First-principles data

formula	symmetry	functional	main component V_zz of the EFG tensor at Mg [×10²¹ V/m²]	main component V_zz of the EFG tensor at Ni [×10²¹ V/m²]	asymmetry parameter η of the Ni EFG tensor	absolute value of the nuclear quadrupole coupling constant of nickel [MHz]	frequency of the uppermost Ni NQR line [MHz]	main component V_zz of the EFG tensor at Bi [×10²¹ V/m²]
MgNi₄Bi	F4̄3m, No. 216	DFT-r2SCAN	0.00	-4.05	0.00	15.9	7.93	0.00